Computed values

| compound | system | functional | remark | energy change from the bare film (per O replaced by NH, taking up NH3 and giving off H2O, negative if favorable) [eV] |
|---|---|---|---|---|
| freestanding (010)-oriented ZrO2 thin film 6 cation layers thick, cut from the ferroelectric orthorhombic Pca2_1 phase | polar c axis, 1 NH substituting for O per face in a 27 Å² surface cell | HSE06 on r2SCAN+rVV10 geometries | not checked against measurements; the bare film is only metastable | 1.183 |